{"compound": "Cu2SiSe3", "space_group": "#9", "method": "DFT-PBEsol", "effective mass of electrons [m₀]": 0.06}